We ran r2SCAN on V_O in a-Ga-Zn-O (Ga:Zn = 1:2) (remark: a learned potential made the glass; not checked against measurements; the RPA puts such levels lower in energy) and found that its standard deviation over sites of the transition level (+2/0) is 0.24 eV, its standard deviation over sites of the transition level (+2/0, after any downhill hop at each charge) is 0.22 eV and its standard deviation over sites of the transition level (+2/0, with both charges kept at one site) is 0.22 eV.
When F on O's site in amorphous In-Ga-Zn oxide (In:Ga:Zn = 2:1:3) is calculated with DD-PBE0 (remark: a learned potential made the glass; not checked against measurements; some of its traps are shallow in r2SCAN, and may ionise in a larger cell), the standard deviation over sites of the transition level (+1/-1) is 0.34 eV.
We ran r2SCAN on H_i defect in amorphous In-Ga-Zn oxide, cation ratio In:Ga:Zn = 3:2:1 (remark: a learned potential made the glass; not checked against measurements; the RPA puts such levels lower in energy) and found that its standard deviation over sites of the transition level (+1/-1, counting only the hydride at -1) is 0.16 eV.
When H_O (one H on an O site) in amorphous In-Ga-Zn oxide with In:Ga:Zn = 1:3:6 is calculated with HSE06 (relaxed in HSE06) (remark: a learned potential made the glass; not checked against measurements; the RPA puts such levels lower in energy; some of its traps are shallow in r2SCAN, and may ionise in a larger cell), the standard deviation over sites of the transition level (+1/-1) is 0.19 eV and the standard deviation over sites of the transition level (+1/-1, after any downhill hop at each charge) is 0.17 eV.
When an O vacancy occupied by two H in amorphous In-Ga oxide with In:Ga = 2:1 is calculated with DD-PBE0 (remark: a learned potential made the glass; not checked against measurements), the standard deviation over sites of the transition level (+2/0) is 0.16 eV and the standard deviation over sites of the transition level (+2/0, after any downhill hop at each charge) is 0.19 eV.
We ran r2SCAN on interstitial H in amorphous InGaZnO4 of low density (5.53 g/cm³) (remark: a learned potential made the glass; not checked against measurements; the RPA puts such levels lower in energy; some of its traps are shallow in r2SCAN, and may ionise in a larger cell) and found that its standard deviation over sites of the transition level (+1/-1) is 0.19 eV and its standard deviation over sites of the transition level (+1/-1, after any downhill hop at each charge) is 0.19 eV.
We ran r2SCAN on interstitial hydrogen in amorphous indium gallium oxide (In:Ga = 1:5) (remark: a learned potential made the glass; not checked against measurements; the RPA puts such levels lower in energy) and found that its standard deviation over sites of the transition level (+1/-1, counting only the hydride at -1) is 0.20 eV.
When an O vacancy occupied by two H in amorphous Ga-Zn oxide with Ga:Zn = 1:1 is calculated with HSE06 (remark: a learned potential made the glass; not checked against measurements; the RPA puts such levels lower in energy), the standard deviation over sites of the transition level (+2/0) is 0.28 eV and the standard deviation over sites of the transition level (+2/0, after any downhill hop at each charge) is 0.19 eV.
When two H at a single O vacancy site in amorphous In Ga Zn oxide with In, Ga and Zn in the atomic ratio 5:1:6 is calculated with r2SCAN (remark: a learned potential made the glass; not checked against measurements; the RPA puts such levels lower in energy; some of its traps are shallow in r2SCAN, and may ionise in a larger cell), the standard deviation over sites of the transition level (+2/0) is 0.20 eV and the standard deviation over sites of the transition level (+2/0, after any downhill hop at each charge) is 0.25 eV.
When interstitial H in amorphous In-Ga-Zn oxide (In:Ga:Zn = 2:2:1) is calculated with DD-PBE0 (remark: a learned potential made the glass; not checked against measurements; some of its traps are shallow in r2SCAN, and may ionise in a larger cell), the standard deviation over sites of the transition level (+1/-1) is 0.25 eV and the standard deviation over sites of the transition level (+1/-1, after any downhill hop at each charge) is 0.25 eV.
When H_O (one H on an O site) in amorphous In-Ga-Zn oxide with In:Ga:Zn = 1:1:4 is calculated with HISS (remark: a learned potential made the glass; not checked against measurements; some of its traps are shallow in r2SCAN, and may ionise in a larger cell), the standard deviation over sites of the transition level (+1/-1) is 0.19 eV and the standard deviation over sites of the transition level (+1/-1, after any downhill hop at each charge) is 0.20 eV.
When an O vacancy occupied by two H in amorphous In-Ga oxide with In:Ga = 1:1 is calculated with HSE06 (relaxed in HSE06) (remark: a learned potential made the glass; not checked against measurements; the RPA puts such levels lower in energy), the standard deviation over sites of the transition level (+2/0) is 0.21 eV and the standard deviation over sites of the transition level (+2/0, after any downhill hop at each charge) is 0.25 eV.
When interstitial H in amorphous In-Ga-Zn oxide (In:Ga:Zn = 10:1:1) is calculated with HISS (remark: a learned potential made the glass; not checked against measurements), the standard deviation over sites of the transition level (+1/-1, counting only the hydride at -1) is 0.24 eV.
When an O vacancy with one H inside, in amorphous GaZnO (cation ratio Ga:Zn = 1:5) is calculated with HSE06 (relaxed in HSE06) (remark: a learned potential made the glass; not checked against measurements; the RPA puts such levels lower in energy; some of its traps are shallow in r2SCAN, and may ionise in a larger cell), the standard deviation over sites of the transition level (+1/-1) is 0.21 eV and the standard deviation over sites of the transition level (+1/-1, after any downhill hop at each charge) is 0.22 eV.
When two H at a single O vacancy site in amorphous In Ga Zn oxide with In, Ga and Zn in the atomic ratio 2:1:1 is calculated with HSE06 (relaxed in HSE06) (remark: a learned potential made the glass; not checked against measurements; the RPA puts such levels lower in energy), the standard deviation over sites of the transition level (+2/0) is 0.19 eV and the standard deviation over sites of the transition level (+2/0, after any downhill hop at each charge) is 0.25 eV.
When H_O (one H on an O site) in amorphous In-Ga-Zn oxide with In:Ga:Zn = 1:2:1 is calculated with HSE06 (relaxed in HSE06) (remark: a learned potential made the glass; not checked against measurements; the RPA puts such levels lower in energy; some of its traps are shallow in r2SCAN, and may ionise in a larger cell), the standard deviation over sites of the transition level (+1/-1) is 0.32 eV and the standard deviation over sites of the transition level (+1/-1, after any downhill hop at each charge) is 0.29 eV.
We ran DD-PBE0 on the O-site F dopant in a-Ga2O3 (remark: a learned potential made the glass; not checked against measurements) and found that its standard deviation over sites of the transition level (+1/-1) is 0.21 eV.
When N-doped amorphous In-Zn-O (one N_O, In:Zn = 2:1) is calculated with HISS (remark: a learned potential made the glass; not checked against measurements, and a related check on crystals missed), the standard deviation over sites of the transition level (+1/-1) is 0.30 eV and the standard deviation over sites of the transition level above valence band (+1/-1) is 0.29 eV.
We ran HSE06 (relaxed in HSE06) on two H at a single O vacancy site in amorphous In Ga Zn oxide with In, Ga and Zn in the atomic ratio 5:1:3 (remark: a learned potential made the glass; not checked against measurements; the RPA puts such levels lower in energy) and found that its standard deviation over sites of the transition level (+2/0) is 0.26 eV and its standard deviation over sites of the transition level (+2/0, after any downhill hop at each charge) is 0.17 eV.
When F-doped amorphous In-Zn-O (one F_O, In:Zn = 1:5) is calculated with DD-PBE0 (remark: a learned potential made the glass; not checked against measurements; some of its traps are shallow in r2SCAN, and may ionise in a larger cell), the standard deviation over sites of the transition level (+1/-1) is 0.26 eV.
We ran HSE06 (relaxed in HSE06) on N on O's site in amorphous In-Ga oxide (In:Ga = 1:2) (remark: a learned potential made the glass; not checked against measurements, and a related check on crystals missed) and found that its standard deviation over sites of the transition level (+1/-1) is 0.21 eV, its standard deviation over sites of the transition level (+1/0) is 0.47 eV, its standard deviation over sites of the transition level (0/-1) is 0.59 eV, its standard deviation over sites of the transition level above valence band (+1/-1) is 0.23 eV, its standard deviation over sites of the transition level above valence band (+1/0) is 0.50 eV and its standard deviation over sites of the transition level above valence band (0/-1) is 0.57 eV.
We ran r2SCAN on interstitial hydrogen in amorphous gallium zinc oxide (Ga:Zn = 5:1) (remark: a learned potential made the glass; not checked against measurements; the RPA puts such levels lower in energy) and found that its standard deviation over sites of the transition level (+1/-1, counting only the hydride at -1) is 0.20 eV.
We ran HISS on an O vacancy occupied by two H in amorphous Ga-Zn oxide with Ga:Zn = 2:1 (remark: a learned potential made the glass; not checked against measurements) and found that its standard deviation over sites of the transition level (+2/0) is 0.30 eV and its standard deviation over sites of the transition level (+2/0, after any downhill hop at each charge) is 0.40 eV.
We ran HISS on H_i defect in amorphous In-Ga-Zn oxide, cation ratio In:Ga:Zn = 4:1:1 (remark: a learned potential made the glass; not checked against measurements; some of its traps are shallow in r2SCAN, and may ionise in a larger cell) and found that its standard deviation over sites of the transition level (+1/-1) is 0.18 eV and its standard deviation over sites of the transition level (+1/-1, after any downhill hop at each charge) is 0.18 eV.